Calculated properties

monoclinic HfO2, Lu-In pair (Lu(Hf)–In(Hf)), charge -1, spin 1/2, about C1 symmetry, nucleus: O with 2 Hf at 2.00 to 2.09 Å and 1 Lu at 2.15 Å, 2.83 Å from the atom with the most spin | DD-PBE0 on HSE06 geometries (remark: this charge is never the stable one) | ¹⁷O hyperfine coupling (Axx + Ayy + Azz)/3 -4.59 MHz | ¹⁷O anisotropic hfi parameter (A∥ − a)/2 -4.36 MHz | nuclear quadrupole coupling constant of ¹⁷O 1.02 MHz | spin density integrated over the atom's Voronoi cell 0.024 electrons
bixbyite In2O3, In-site Ir, charge +3, spin 3/2, on the In site with 6 O at a mean 2.18 Å, about S6 symmetry, nucleus: O with 4 In at 2.09 to 2.29 Å, 4.02 Å from the atom with the most spin, mean of 6 alike | DFT-HSE06 | ¹⁷O hyperfine coupling (Axx + Ayy + Azz)/3 -2.45 MHz | ¹⁷O anisotropic hfi parameter (A∥ − a)/2 -1.23 MHz | nuclear quadrupole coupling constant of ¹⁷O -1.78 MHz | EFG asymmetry parameter η 0.28 | spin density integrated over the atom's Voronoi cell 0.036 electrons | s-orbital spin population in the atom's PAW sphere 0.001 electrons
HfZrO4 (Pc), La on Zr's site next to Ta on Hf's site, polar orthorhombic phase, Hf and Zr in alternate (001) planes, charge -1, spin 1/2, about C1 symmetry, nucleus: O with 1 Ta at 2.07 Å, 2 Zr at 2.13 to 2.25 Å and 1 Hf at 2.29 Å, 2.07 Å from the atom with the most spin | DFT-HSE06 | ¹⁷O hyperfine coupling (Axx + Ayy + Azz)/3 1.99 MHz | ¹⁷O anisotropic hfi parameter (A∥ − a)/2 -3.17 MHz | nuclear quadrupole coupling constant of ¹⁷O -1.67 MHz | EFG asymmetry parameter η 0.44 | spin density integrated over the atom's Voronoi cell 0.029 electrons | p contribution to the site's PAW-sphere spin magnetisation 0.003 electrons
beta-Ga2O3 (C2/m), O-Ti pair (O(i)–Ti(Ga)), charge 0, spin 1/2, on the Ga site with 6 O at a mean 2.00 Å, about C1 symmetry, nucleus: O with 2 Ga at 1.88 to 1.94 Å, 1 Ti at 1.95 Å and 1 O at 1.97 Å, 1.97 Å from the atom with the most spin | DD-PBE0 on HSE06 geometries (remark: this charge is never the stable one) | ¹⁷O hyperfine coupling (Axx + Ayy + Azz)/3 -62.5 MHz | ¹⁷O anisotropic hfi parameter (A∥ − a)/2 -54.7 MHz | nuclear quadrupole coupling constant of ¹⁷O -2.25 MHz | spin density integrated over the atom's Voronoi cell 0.307 electrons
α-quartz SiO2, Na-Mg pair (Na(i)–Mg(Si)), charge 0, spin 1/2, about C1 symmetry, nucleus: O with 1 Si at 1.64 Å, 1 Mg at 1.97 Å and 1 Na at 2.46 Å, with the most spin | DFT-HSE06 | ¹⁷O hyperfine coupling (Axx + Ayy + Azz)/3 -57.3 MHz | ¹⁷O anisotropic hfi parameter (A∥ − a)/2 -83.4 MHz | nuclear quadrupole coupling constant of ¹⁷O -8.01 MHz | EFG asymmetry parameter η 0.67 | spin density integrated over the atom's Voronoi cell 0.523 electrons | s-orbital spin population in the atom's PAW sphere 0.011 electrons
rutile TiO2 (P42/mnm), vacancy-Ga pair (V(O)–Ga(Ti)), charge +2, spin 1/2, about C1 symmetry, nucleus: O with 1 Ga at 2.02 Å and 2 Ti at 2.14 to 2.18 Å, with the most spin | r2SCAN on HSE06 geometries (remark: in a test radical the isotropic part was over 25% off the all-electron value) | ¹⁷O hyperfine coupling (Axx + Ayy + Azz)/3 -101 MHz | ¹⁷O anisotropic hfi parameter (A∥ − a)/2 -122 MHz
α-Al2O3 (R-3c), La on Al's site next to Si on Al's site, charge 0, spin 1/2, about C1 symmetry, nucleus: O with 1 Si at 1.69 Å and 3 Al at 1.89 to 2.10 Å, 1.69 Å from the atom with the most spin | r2SCAN on HSE06 geometries (remark: this charge is never the stable one; in a test radical the isotropic part was over 25% off the all-electron value) | ¹⁷O hyperfine coupling (Axx + Ayy + Azz)/3 -50.4 MHz | ¹⁷O anisotropic hfi parameter (A∥ − a)/2 -5.08 MHz
monoclinic ZrO2, Zr-site Co, charge +1, spin 2, about C1 symmetry, nucleus: O with 1 Co at 1.94 Å and 3 Zr at 2.23 to 2.35 Å, 1.94 Å from the atom with the most spin | r2SCAN on HSE06 geometries (remark: a lower, rearranged state exists; the ground state is unsure; in a test radical the isotropic part was over 25% off the all-electron value) | ¹⁷O hyperfine coupling (Axx + Ayy + Azz)/3 -4.74 MHz | ¹⁷O anisotropic hfi parameter (A∥ − a)/2 1.32 MHz